Simulation summary

Ag3Cu5O4 (No. 8), [001] axis strained uniaxially by -0.8%
functional: GGA-PBEsol
remark: doubtful: the k-points may have missed a band edge, or a crossing of bands
mean electron effective mass: 1.00 m_e